CuZn2AlSe4 [I-42m], electrons; HSE06 + spin-orbit coupling; maximum S²σ/τ at room temperature: 1.6 ×10¹⁰ W/(m K² s); maximum S²σ/τ at 600 K: 4.2 ×10¹⁰ W/(m K² s); maximum S²σ/τ at 900 K: 7.6 ×10¹⁰ W/(m K² s)
Ca3O4Zn [Pmn2_1], free carriers (electrons); r²SCAN + spin-orbit coupling; Seebeck coefficient α for a doping density of 1e+18/cm³ at 600 K: -474 uV/K; Seebeck coefficient α for a doping density of 1e+19/cm³ at 600 K: -279 uV/K; Seebeck coefficient α for a doping density of 1e+20/cm³ at 600 K: -111 uV/K
full-Heusler CrGeRu2; r2SCAN; phonon band center: 209 cm-1; Debye temperature θD from the average phonon frequency: 401 K; largest phonon band gap: 0 cm-1; energy of zero-point lattice vibrations: 38.9 meV atom⁻¹; constant-volume specific heat (Cv, 298 K): 0.279 kJ/(kg K)
InLiO6Si2 pyroxene, free carriers (electrons); HSE06 + spin-orbit coupling; Seebeck coefficient α for a doping density of 1e+18/cm³ at room temperature: -395 uV/K; Seebeck coefficient α for a doping density of 1e+19/cm³ at room temperature: -205 uV/K; Seebeck coefficient α for a doping density of 1e+20/cm³ at room temperature: -65 uV/K